DFT results

Calculations on monoclinic C3SiTaTi7 (space group Cm) with PBE yield a theoretical electronic band gap of 0.00 eV.